compound  space group  system  functional  remark  result  experiment
Sc3ZnAl2  No. 123  -  HSE06  -  density of states within about 0.4 eV of the Fermi energy 0.396 states/eV per atom  -
Ir2Si  No. 189  -  PBEsol  -  mass density 16.58 g cm⁻³; average nearest-neighbor distance ⟨d_NN⟩ 2.358 angstrom; cell parameter a 6.164 angstrom; lattice parameter c 3.767 angstrom; first-shell ⟨d⟩ at the Ir site 2.651 angstrom  Ir2Si (Pnma): density 17.066 g/cm³ (X-ray)
TiRhAg2  No. 139  at 4.5 GPa  PBEsol  -  density of states within about 0.2 eV of the Fermi energy 0.409 states/eV per atom; average v_F 4.109 10⁵ m/s  -
La6MoO12  No. 148  +0.75% biaxial strain in the (10-10) plane  MACE-MPA-0 (machine-learned potential)  -  strain-induced change in total energy 0.991 meV/atom; mean in-plane stress (negative in compression) 1.287 GPa  -
Tl2BiAsTe4  No. 10  -  PBEsol  -  volume per atom 31.7 Å^3/atom  -
CaMg2P2O8  P-3  -  MACE-MPA-0 (machine-learned potential)  -  Hill shear modulus 31.06 GPa; polycrystalline Young's modulus (Hill) 82.36 GPa; c11 128.7 GPa; c12 54.07 GPa; c13 55.46 GPa; c33 121.5 GPa  -
SnPbSi  No. 164  -  AM05  -  formation energy from the elements 0.38 eV per atom  -
Ba2N2Cl  No. 15  -  PBEsol  -  S-wave velocity of the polycrystalline material 2.076 km/s; elastic Debye temperature θ_D 243.7 K  -
LaInOTe2  No. 39  -  r2SCAN  -  electron effective mass m* 0.70 m_e  -
cubic perovskite CsCaBr3  Pm-3m  -0.5% uniaxial strain along [001]  LDA  -  calculated direct band gap 4.431 eV  -
W2TaMo3  No. 10  -  LAK  -  calculated E_gap 0.00 eV  -
CaPbTi2O6  No. 25  -  r2SCAN  doubtful: two programs disagree under PBEsol  lattice parameter c 4.580 angstrom  -
defect chalcopyrite manganese gallium selenide  -  -  mBJ  -  net magnetic moment μ 0.71 μ_B/atom  -
CaPdCu4  F-43m  on the lattice of CaPdAg4  HISS  -  lowest optical-branch frequency at the BZ center (negative for an imaginary mode) -53.79 cm⁻¹  -
Hf2TaNbSiGe  No. 15  -  OFR2  -  density of states within about 0.4 eV of the Fermi energy 0.483 states/eV per atom  -
GaBiTeSe  No. 8  -  HSE06  doubtful: it includes the strain energy of another functional's geometry  mixing energy relative to GaBiTe2 and GaBiSe2 in the R-3m structure -3.338 meV/atom  -